Simulation summary

r2SCAN+U+rVV10 predicts that ordered MnSn₀.₅Si₀.₅O₃ (P2₁/c, no. 14) has a net magnetic moment of 0.00 μB per atom.
r2SCAN+U predicts that CoF₄ (R3̄m, no. 166) (remark: the magnetic order is undecided) has a net magnetic moment of 0.20 μB per atom.
r2SCAN+rVV10 predicts that RuPd3P5 (C2/c) has a net magnetic moment of 0.00 μB per atom.
DFT-r2SCAN gives NiTa2NbN4 (Pnnm) (remark: the magnetic order is undecided) a net magnetic moment of 0.00 μB per atom.
DFT-r2SCAN gives Rh₃F₄ (R3̄, no. 148) (remark: the magnetic order is undecided) a net magnetic moment of 0.14 μB per atom.
DFT-r2SCAN predicts that Mn₂N₃ (Cmc2₁, no. 36) (remark: the magnetic order is undecided) has a net magnetic moment of 0.00 μB per atom.
r2SCANh gives Li2GeS3 (Cc) a net magnetic moment of 0.00 μB per atom.
DFT-r2SCAN gives Co₁₉NiAl₁₅ (I4, no. 79) (remark: the magnetic order is undecided) a net magnetic moment of 0.41 μB per atom.
r2SCAN+rVV10 predicts that MgSc2Te4 (R-3m) has a net magnetic moment of 0.00 μB per atom.
DFT-r2SCAN predicts that Fe₂PtH (I4mm, no. 107) has a net magnetic moment of 0.00 μB per atom.
DFT-r2SCAN gives KBa₂BiFe₄O₁₀ (P6₃mc, no. 186) a net magnetic moment of 0.00 μB per atom.
DFT-r2SCAN predicts that Cu₄WO₅ (C2/m, no. 12) has a net magnetic moment of 0.00 μB per atom.
DFT-r2SCAN predicts that YBO3 (Pm-3m) has a net magnetic moment of 0.00 μB per atom.
DFT-r2SCAN predicts that Cu2NbO4F (P21/c) has a net magnetic moment of 0.00 μB per atom.
r2SCAN+rVV10 gives Ba₂HfNbTe₆ (P1̄, no. 2) a net magnetic moment of 0.00 μB per atom.
DFT-r2SCAN gives SrAg₂SnO₄ (Pc, no. 7) a net magnetic moment of 0.00 μB per atom.